DFT results

Cl substituting for Cu at the coincidence interface of Al-terminated θ-CuAl2(001) with TiN(001), Γ = 1/0.72 atoms/nm², 1:4 interface supercell, twisted by 0°, TiN lattice strained 0.3% and 0.3%
functional: DFT-r2SCAN
remark: not checked against measurements; an idealized interface, with no sites tried inside the TiN
FS segregation energy on the TiN side of the fracture with respect to substitutional solute in bulk CuAl2 (negative favors segregation): -3.54 eV